DFT results

r²SCAN predicts that Al2Ga2P3Sb [R3m] has an average volume per atom of 22.4 Å^3/atom.
MACE-MPA-0 (machine-learned potential) gives calcium vanadium oxide (CaVO3) [R-3c] an average volume per atom of 11.3 Å^3/atom.
WC gives intermetallic LaIrZn [P-6m2] an average volume per atom of 21.3 Å^3/atom.
AM05 gives nickel copper silicide (Ni3CuSi2) [P6/mmm] an average volume per atom of 12.6 Å^3/atom.
HSE predicts that intermetallic Y3RuAu2 [P4/mmm] has an average volume per atom of 21.9 Å^3/atom.
PET-OMat-S (machine-learned potential) predicts that intermetallic MoTaNb2W4 [C2/m] has an average volume per atom of 16.8 Å^3/atom.
TM gives scandium yttrium oxide (ScYO2) [R-3m] an average volume per atom of 15.7 Å^3/atom.
HSE predicts that cesium potassium palladium iodide (CsKPdI4) [Pmmm] has an average volume per atom of 48.4 Å^3/atom.